{"compound": "Nb2GaC", "space_group": "R3m", "method": "GGA-PBEsol", "formation energy per atom [eV/atom]": -0.61}
{"compound": "EuScZn4", "space_group": "Pmmm", "method": "GGA-PBEsol", "formation energy per atom [eV/atom]": -0.31}
{"compound": "CdZn3Se2STe", "space_group": "Cm", "method": "r2SCAN meta-GGA", "formation energy per atom [eV/atom]": -0.72}
{"compound": "Ti4TaNbMo6", "space_group": "Cm", "method": "PET-OMat-S (machine-learned potential)", "formation energy per atom [eV/atom]": -0.11}
{"compound": "Pt2Ge", "space_group": "P63/mmc", "method": "WC", "formation energy per atom [eV/atom]": -0.24}
{"compound": "BaSrSc4In2Ga2", "space_group": "Amm2", "method": "r2SCAN meta-GGA", "formation energy per atom [eV/atom]": -0.37}
{"compound": "CaTa2O6", "space_group": "P4/mmm", "method": "MACE-MPA-0 (machine-learned potential)", "formation energy per atom [eV/atom]": -3.15}
{"compound": "K3RbGe2As4", "space_group": "Cm", "method": "DFT-LDA", "remark": "doubtful: it includes the strain energy of another functional's geometry", "formation energy per atom [eV/atom]": -0.39}
{"compound": "TiNbGaC", "space_group": "P-3m1", "method": "GGA-PBEsol", "formation energy per atom [eV/atom]": -0.73}
{"compound": "AgCo2Al3", "space_group": "P4/mmm", "method": "r2SCAN meta-GGA", "formation energy per atom [eV/atom]": -0.36}
{"compound": "MgRuGa", "space_group": "I4mm", "method": "DFT-LDA", "formation energy per atom [eV/atom]": -0.23}
{"compound": "Mn4Ru2AlGa5", "space_group": "I4mm", "method": "PET-OMat-S (machine-learned potential)", "remark": "not the ground state; doubtful: it relaxed to a cell whose proportions differ from the given one's by over 8%", "formation energy per atom [eV/atom]": -0.20}
{"compound": "AuInTe2", "space_group": "I-42d", "method": "HSE06 hybrid DFT", "formation energy per atom [eV/atom]": -0.33}
{"compound": "MoSiB4", "space_group": "P6/mmm", "method": "OFR2", "formation energy per atom [eV/atom]": 0.18}
{"compound": "Ca4As2HI", "space_group": "R-3m", "method": "PET-OMat-S (machine-learned potential)", "formation energy per atom [eV/atom]": -1.12}
{"compound": "K4ZnSb2", "space_group": "R-3m", "method": "HSE06 hybrid DFT", "formation energy per atom [eV/atom]": -0.50}
{"compound": "HgPt3Al8", "space_group": "Pm-3m", "method": "OFR2", "formation energy per atom [eV/atom]": -0.69}
{"compound": "Rb2InLaS4", "space_group": "P2/m", "method": "r2SCAN meta-GGA", "formation energy per atom [eV/atom]": -1.61}
{"compound": "HfTiTe4", "space_group": "I-4m2", "method": "MACE-MPA-0 (machine-learned potential)", "formation energy per atom [eV/atom]": -0.59}
{"compound": "HgZn2S3", "space_group": "P63mc", "method": "optB88-vdW", "remark": "doubtful: it includes the strain energy of another functional's geometry", "formation energy per atom [eV/atom]": -0.66}
{"compound": "Hf4S7Te", "space_group": "Pm", "method": "r2SCAN meta-GGA", "remark": "doubtful: it includes the strain energy of another functional's geometry", "formation energy per atom [eV/atom]": -1.72}
{"compound": "Cd4ZnSe5", "space_group": "R-3m", "method": "LAK", "remark": "doubtful: it includes the strain energy of another functional's geometry", "formation energy per atom [eV/atom]": -0.60}
{"compound": "Sr3Sc2Cu2O5Se2", "space_group": "I4/mmm", "method": "MACE-MPA-0+D3(BJ) (machine-learned potential)", "formation energy per atom [eV/atom]": -2.56}
{"compound": "ZnHg4S4Te", "space_group": "I-4", "method": "HSE06 hybrid DFT", "formation energy per atom [eV/atom]": -0.37}
{"compound": "Ga2Se2Te", "space_group": "R-3m", "method": "DFT-LDA", "formation energy per atom [eV/atom]": -0.34}
{"compound": "PbZn3SSe3", "space_group": "Pmm2", "method": "r2SCAN meta-GGA", "formation energy per atom [eV/atom]": -0.70}
{"compound": "Sr2YScAg2Se6", "space_group": "Cm", "method": "SevenNet-l3i5 (machine-learned potential)", "formation energy per atom [eV/atom]": -1.45}
{"compound": "CaLuS2", "space_group": "P4/mmm", "method": "HSE06 hybrid DFT", "remark": "doubtful: it includes the strain energy of another functional's geometry", "formation energy per atom [eV/atom]": -2.12}
{"compound": "AgCu6Ge", "space_group": "P-6m2", "method": "r²SCAN-L", "remark": "doubtful: it includes the strain energy of another functional's geometry", "formation energy per atom [eV/atom]": 0.07}
{"compound": "Fr5CuO2Te", "space_group": "P4/mmm", "method": "r²SCAN+D3(BJ)-ATM", "formation energy per atom [eV/atom]": -1.13}
{"compound": "La2ZnAgGe2", "space_group": "P-6m2", "method": "vdW-DF-cx", "remark": "doubtful: it includes the strain energy of another functional's geometry", "formation energy per atom [eV/atom]": -0.67}
{"compound": "NbS2IBr", "space_group": "P-1", "method": "rVV10", "formation energy per atom [eV/atom]": -1.00}